formula & space group & case & method & remark & result \\
\hline
tetragonal SrCa2Ga & P4/mmm & (110) surface, 10.6 Å thin film & r²SCAN & - & work function 2.73 eV \\
orthorhombic Mg2LaPd & Cmcm & (010) surface, 10.4 Å thin film & optB88-vdW & doubtful: it includes the strain energy of another functional's geometry & surface energy 0.99 J/m2 \\
cubic K2SBr6 & Fm-3m & - & PET-MAD-S 1.6+D3(BJ) (machine-learned potential) & - & Poisson's ratio (Hill average) 0.292; longitudinal speed of sound in a polycrystal 2.870 km/s; transverse speed of sound in a polycrystal 1.557 km/s; elastic Debye temperature 167.4 K \\
orthorhombic MoN & Cmcm & - & vdW-DF-cx & - & density of states within about 0.4 eV of the Fermi level 0.407 states/eV per atom \\